Computed values

crystal; symmetry; case; functional; remark; result; measured
SnSiO4; P2; -4.5% uniaxial strain along [010]; rigid-ion Morse (force field); -; volume 14.2 Å³/atom; -
AgMo3; P4/mmm; -; DFT-PBE; -; volume 16.4 Å³/atom; -
Si7Ge; P-43m; -; DFT-r2SCAN; -; calculated band gap 0.60 eV; -
In3GaSb4; P-43m; -; DFT-PBEsol; -; volume 33.0 Å³/atom; -
ScGeBiTe4; -; nanosheet; DFT-HSE06; doubtful; ionization energy 6.10 eV; -
In4Se3; R-3m; on the lattice of Bi4Se3; rev-vdW-DF2; -; "mean distance to the nearest neighbour 2.965 Å; mean distance from the In site to its 6 nearest neighbours 3.193 Å"; -
Sc6SSe4Te4; -; sheet; PBEsol0; -; ionization energy 6.35 eV; -
marcasite-type OsP2; -; -; DFT-PBEsol; doubtful; "mean electronic relative permittivity 17.97; long-wavelength refractive index (mean over directions) 4.239"; -
3R-CuCrO2; -; -; DFT (LDA); not the ground state; net moment 0.75 μB/atom; -
MoSn2; I4/mmm; -; DFT-PBE; without LO-TO splitting; top optical phonon 201 cm-1; -
corundum-type Ga2O3; -; -1.6% biaxial strain in the (0001) plane; DFT (LDA); -; calculated smallest direct gap 3.114 eV; unstrained Ga2O3 (corundum, R-3c): smallest direct gap = 5.32 eV
beta-Ge3N4; P63/m; started as P63; revTPSS; -; energy relative to the P63/m structure 0.00 meV/atom; -
galena (PbS); -; started as rocksalt; PET-MAD-S 1.6 (machine-learned potential); -; bulk modulus 57 GPa; bulk modulus = 58.6 GPa (galena, 298 K, adiabatic, from single-crystal constants)
In2PAs; P-4m2; +2.4% biaxial strain in the (001) plane; PET-MAD-S 1.6+D3(BJ) (machine-learned potential); -; "energy relative to the unstrained cell 6.792 meV/atom; mean in-plane stress, positive in tension 1.706 GPa"; -
GeGa2Te4; I-4m2; -; MACE-MPA-0 (machine-learned potential); -; energy of formation -0.09 eV/atom; -
In2Ga2SSe3; -; nanosheet; RPBE; doubtful; hole mass (harmonic mean over directions) 2.663 m_e; -